DFT results

According to r2SCAN, a neutral Cu vacancy in Ba2CuAuO4 (P4/mmm) (32-atom cell) has a mean outward relaxation of the nearest neighbours around the defect of 0.131 Å and a largest displacement of a host atom of 0.144 Å.
According to PBEsol, the (101) surface of PdNiSn4 (P4/mmm) (3.7 Å film) (remark: doubtful) has an electronic density of states near the Fermi level (within about 0.2 eV) of 0.667 states/eV per atom.
According to LAK, CuHg2GaS4 (I-42m) (remark: doubtful: it includes the strain energy of another functional's geometry) has a ΔEf of -0.4 eV/atom.
According to PBEsol+SOC, Te substituting for I in NbSe2IBr (P-1) (1 in 6) has a total spin magnetic moment of the cell of 0.975 μB, a largest on-site spin moment of 0.234 μB and a maximum magnitude of the site-projected orbital moment of 0.024 μB.
At the HSEsol level, the (001) surface plane of CdSe (cadmium(II) selenide) (#136) (film thickness 6.5 Å) shows a theoretical band gap of 2.2 eV. In experiments on bulk CdSe (phase not stated), the band gap is 1.8 eV (bulk value).
At the r²SCAN+SOC level, TaHfS2Se2 (#8) shows an electronic density of states near the Fermi level (within about 0.4 eV) of 0.330 states/eV per atom.
At the HSE06 level, a neutral Sb vacancy in a sheet of TiSbSe4 (36-atom cell) shows a work function Φ of 5.7 eV.
At the PBEsol level, the (110) surface plane of GaInAuCa (#36) (film thickness 12.5 Å) shows an electronic density of states near the Fermi level (within about 0.2 eV) of 0.404 states/eV per atom.